Simulation summary

Al-doped m-Hf<sub>0.5</sub>Zr<sub>0.5</sub>O<sub>2</sub> (P21/c), 6.25 cat% Al, with 1.56% compensating O vacancies, on a (001) polar-phase template at -3% epitaxial strain, in its own energetically favored orientation, one Hf<sub>15</sub>Zr<sub>15</sub>Al<sub>2</sub>O<sub>63</sub> quasirandom configuration by DFT-r2SCAN (remark: not checked against measurements) -> mean static k value at fixed strain 17.9, out-of-plane static dielectric constant (constant strain, long axis parallel to the film normal, twofold axis perpendicular to it) 15.4, mean high-frequency relative permittivity 4.64, minimum principal static dielectric constant (clamped, constant strain) 14.9, intermediate principal value of the clamped static dielectric tensor 18.8, largest principal static dielectric constant at fixed strain 20.1
rutile cell of 16 TiO<sub>2</sub> formula units with substitution of 1 Sc for Ti and 1 F for O, lowest-energy configuration found, relaxed at zero stress, space group Cm, ideal rutile axes a ≤ b, single domain, clamped, 0 K by DFT (LDA) (remark: the same calculation in r2SCAN+rVV10 missed its lab check; functionals disagree on how polar it is; the cell is polar, so this may be a frozen ferroelectric's response; undoped rutile TiO2 comes out much too soft) -> orientationally averaged static dielectric constant 251, static dielectric tensor component ε<sub>aa</sub> 195, static relative permittivity along the b axis 195, static relative permittivity along the c axis 362
ZrO<sub>2</sub>:Sr (Pca2₁, 3.12% cation-site substitution, 1.56% of O sites vacant for charge balance), (001) layer biaxially strained by -1%, one Zr<sub>31</sub>SrO<sub>63</sub> quasirandom cell, no configurational averaging by DFT-r2SCAN (remark: not checked against measurements) -> mean static k value at fixed strain 25.0, clamped out-of-plane dielectric constant of the film (static) 27.8, mean high-frequency relative permittivity 4.98, static dielectric constant along the long a axis at fixed strain 21.4, static dielectric constant along b at fixed strain 25.7, clamped static relative permittivity along the polar axis c 27.8
aluminum- and scandium-doped Pca2_1 ZrO<sub>2</sub> with the two dopants on 3.12% and 3.12% of the cation sites respectively and 1.56% of the O sites vacant for charge compensation, stress-free, Zr<sub>30</sub>AlScO<sub>63</sub> SQS supercell, one configuration by r2SCAN+rVV10 -> mean static k value at fixed strain 26.2, static dielectric constant along the long a axis at fixed strain 21.9, static dielectric constant along b at fixed strain 26.4, clamped static relative permittivity along the polar axis c 30.3
rutile TiO<sub>2</sub> supercell (8 formula units) containing 1 oxygen vacancy and 2 Al substituting for Ti, lowest-energy arrangement considered, +2% biaxial epitaxial strain, (110) film, space group Cm, ideal rutile axes ordered a ≤ b, single-domain state at 0 K with strain held fixed by DFT-PBEsol (remark: the same calculation in r2SCAN+rVV10 missed its lab check; the cell is polar, so this may be a frozen ferroelectric's response; undoped rutile TiO2 comes out much too soft) -> orientationally averaged static dielectric constant 50.2, total (electronic + ionic) out-of-plane dielectric constant 38.8, static dielectric tensor component ε<sub>aa</sub> 44.3, static relative permittivity along the b axis 44.3, static relative permittivity along the c axis 62.0
Eu-doped tetragonal (P42/nmc) HfO<sub>2</sub> with Eu on 6.25% of cation sites and compensating vacancies on 1.56% of O sites, stress-free, Hf<sub>30</sub>Eu<sub>2</sub>O<sub>63</sub> SQS supercell, one configuration by DFT-HSE06 (remark: the same calculation in r2SCAN+rVV10 missed its lab check; the tetragonal cell is distorted, and is tetragonal only on average; the cell is held, and may deform if free) -> mean static k value at fixed strain 34.8, minimum principal static dielectric constant (clamped, constant strain) 22.1, intermediate principal value of the clamped static dielectric tensor 36.7, largest principal static dielectric constant at fixed strain 45.7
W:Hf<sub>0.5</sub>Zr<sub>0.5</sub>O<sub>2</sub>, monoclinic P21/c, with W on 6.25% and compensating vacancies on 3.12% of the cation sites, stress-free, Zr<sub>15</sub>Hf<sub>14</sub>W<sub>2</sub>O<sub>64</sub> SQS supercell, one configuration by DFT (LDA) -> mean static k value at fixed strain 19.4, minimum principal static dielectric constant (clamped, constant strain) 15.8, intermediate principal value of the clamped static dielectric tensor 20.6, largest principal static dielectric constant at fixed strain 21.9
Eu-doped tetragonal (P42/nmc) HfO<sub>2</sub> with Eu on 12.5% of cation sites and compensating vacancies on 3.12% of O sites, stress-free, Hf<sub>28</sub>Eu<sub>4</sub>O<sub>62</sub> SQS supercell, one configuration by r2SCAN+rVV10 (remark: this method missed its lab check; the tetragonal cell is distorted, and is tetragonal only on average) -> mean static k value at fixed strain 29.6, minimum principal static dielectric constant (clamped, constant strain) 26.5, intermediate principal value of the clamped static dielectric tensor 28.1, largest principal static dielectric constant at fixed strain 34.3
SrTiO<sub>3</sub> in the perovskite structure with 1 H_i and 1 Ti-site Sc per 8 f.u., most favorable arrangement found, cell and ions relaxed, space group P1, pseudo-cubic axes with a ≤ b ≤ c, monodomain fixed-strain response at 0 K by DFT-PBEsol (remark: the same calculation in r2SCAN+rVV10 missed its lab check; a very soft mode makes the permittivity uncertain along one axis; the cell is polar, so this may be a frozen ferroelectric's response; its symmetry isn't settled; omits the quantum motion that keeps real SrTiO3 non-polar) -> orientationally averaged static dielectric constant 251, static dielectric tensor component ε<sub>aa</sub> 142, static relative permittivity along the b axis 550, static relative permittivity along the c axis 59.6
monoclinic (P21/c) Hf0.5Zr0.5O2 with Sc on 3.12% of the cation sites and Ta on 3.12% of the cation sites, stress-free, one quasi-random Hf15Zr15ScTaO64 cell by r2SCAN+rVV10 -> mean static k value at fixed strain 18.7, minimum principal static dielectric constant (clamped, constant strain) 15.3, intermediate principal value of the clamped static dielectric tensor 19.6, largest principal static dielectric constant at fixed strain 21.3
monoclinic (P21/c) Hf0.25Zr0.75O2 with uncompensated vacancies on 4.69% of the O sites, stress-free, one quasi-random Zr24Hf8O61 cell by DFT-HSE06 (remark: not checked against measurements) -> mean static k value at fixed strain 18.7, mean high-frequency relative permittivity 5.09, minimum principal static dielectric constant (clamped, constant strain) 15.5, intermediate principal value of the clamped static dielectric tensor 19.4, largest principal static dielectric constant at fixed strain 21.3
Ti-substituted ZrO<sub>2</sub> with the tetragonal P42/nmc structure and an Ti cation fraction of 18.8%, stress-free, Zr<sub>26</sub>Ti<sub>6</sub>O<sub>64</sub> SQS supercell, one configuration by r2SCAN+rVV10 (remark: this method missed its lab check; the tetragonal cell is distorted, and is tetragonal only on average) -> mean static k value at fixed strain 41.4, minimum principal static dielectric constant (clamped, constant strain) 19.5, intermediate principal value of the clamped static dielectric tensor 49.7, largest principal static dielectric constant at fixed strain 55.1